Computed values

amorphous InGaZnO₄ quenched at 270 K/ps, H atom (neighbours Ga at 1.52 Å (which has 3 O); nearest O at 2.22 and 2.57 Å) at interstitial H (charge -1; as H on metal; nearest metals Ga at 1.5 Å, Zn at 2.5 Å, In at 2.6 Å, Zn at 2.9 Å and In at 3.3 Å) by HSE06 on r2SCAN geometries (remark: such values missed their lab check, which had only other elements; a learned potential made the glass; usually not the lowest form at this charge) -> quadrupolar coupling C_Q(²H) 0.083 MHz, η (EFG) 0.06